DFT results

formula, symmetry, method, result
LaAlTe2, Pm, r2SCAN+rVV10, electron density of states mass 0.75 m_e; effective density of conduction states at 300 K 1.6e+19 per cm³; distance to the next conduction band 0.70 eV; hole mass 0.20 m_e; hole density of states mass 0.44 m_e; effective density of valence states at 300 K 7.3e+18 per cm³
trigonal Na2Pb2Ge2O7, "P-3, #147", r²SCAN, electron density of states mass 0.86 m_e; effective density of conduction states at 300 K 2e+19 per cm³; distance to the next conduction band 1.99 eV; hole mass 2.2 m_e; hole density of states mass 2.3 m_e; effective density of valence states at 300 K 8.8e+19 per cm³
rhombohedral GaS, "R-3m, #166", r2SCAN+rVV10, electron density of states mass 1.6 m_e; effective density of conduction states at 300 K 5.2e+19 per cm³; distance to the next conduction band 0.63 eV; hole mass 0.52 m_e; hole density of states mass 1.1 m_e; effective density of valence states at 300 K 2.8e+19 per cm³
hexagonal Dy3NiAlS7, "P63, #173", r²SCAN, electron density of states mass 6.4 m_e; effective density of conduction states at 300 K 4.1e+20 per cm³; distance to the next conduction band of its spin 0.00 eV; hole mass 2.3 m_e; hole density of states mass 6.2 m_e; effective density of valence states at 300 K 3.9e+20 per cm³
orthorhombic MnAl2O4, "Imma, #74", r2SCAN+U, electron density of states mass 0.37 m_e; effective density of conduction states at 300 K 5.7e+18 per cm³; distance to the next conduction band of its spin 1.64 eV; hole mass 2.4 m_e; hole density of states mass 4.8 m_e; effective density of valence states at 300 K 2.6e+20 per cm³
rhombohedral YGaPo2, "R-3m, #166", r2SCAN+rVV10, electron density of states mass 1.5 m_e; effective density of conduction states at 300 K 4.5e+19 per cm³; distance to the next conduction band 0.86 eV; hole mass 0.15 m_e; hole density of states mass 0.14 m_e; effective density of valence states at 300 K 1.4e+18 per cm³
Mg4B6O12S, I-43m, r²SCAN, electron density of states mass 0.51 m_e; effective density of conduction states at 300 K 9.1e+18 per cm³; distance to the next conduction band 2.32 eV; hole mass 3.2 m_e; hole density of states mass 6.2 m_e; effective density of valence states at 300 K 3.8e+20 per cm³
cubic Rb2SeBr6, "Fm-3m, #225", r2SCAN+rVV10, electron density of states mass 0.91 m_e; effective density of conduction states at 300 K 2.2e+19 per cm³; distance to the next conduction band 1.26 eV; hole mass 1.5 m_e; hole density of states mass 6.1 m_e; effective density of valence states at 300 K 3.8e+20 per cm³
rhombohedral Y2Te3, "R-3m, #166", r2SCAN+rVV10, electron density of states mass 1.5 m_e; effective density of conduction states at 300 K 4.4e+19 per cm³; distance to the next conduction band 1.00 eV; hole mass 0.64 m_e; hole density of states mass 1.7 m_e; effective density of valence states at 300 K 5.6e+19 per cm³
rhombohedral Na2PbHgBr6, "R3, #146", r2SCAN+rVV10, electron density of states mass 2.1 m_e; effective density of conduction states at 300 K 7.7e+19 per cm³; distance to the next conduction band 2.11 eV; hole mass 1.6 m_e; hole density of states mass 3.6 m_e; effective density of valence states at 300 K 1.7e+20 per cm³
monoclinic Ag2PdPt3S8, "P2/m, #10", r²SCAN, electron density of states mass 0.67 m_e; effective density of conduction states at 300 K 1.4e+19 per cm³; distance to the next conduction band 0.33 eV; hole mass 0.87 m_e; hole density of states mass 1.1 m_e; effective density of valence states at 300 K 3e+19 per cm³
monoclinic Ag2P2O7, "C2/c, #15", r²SCAN, electron density of states mass 3.8 m_e; effective density of conduction states at 300 K 1.9e+20 per cm³; distance to the next conduction band of its spin 0.12 eV; distance to the conduction bottom of the other spin 0.04 eV; hole mass 2.7 m_e; hole density of states mass 3.5 m_e